{"compound": "SiH2(NHtBu)2 adsorbed on bare W(110)", "system": "molecular adsorbate, areal density 0.67 nm⁻²", "method": "rev-vdW-DF2", "shortest Si-W bond length between adsorbate and surface [Å]": 2.50}